DFT results

Ba<sub>3</sub>Mo<sub>2</sub>O<sub>9</sub> (R-3c), free holes by r2SCAN + spin-orbit coupling (remark: The holes are so heavy that they may hop rather than move in bands, which the calculation assumes) => thermoelectric power (TEP) at 300 K with doping of 1e+18 per cubic centimetre 699 uV/K, thermoelectric power (TEP) at 300 K with doping of 1e+19 per cubic centimetre 501 uV/K, thermoelectric power (TEP) at 300 K with doping of 1e+20 per cubic centimetre 302 uV/K, thermoelectric power (TEP) at 300 K with doping of 1e+21 per cubic centimetre 107 uV/K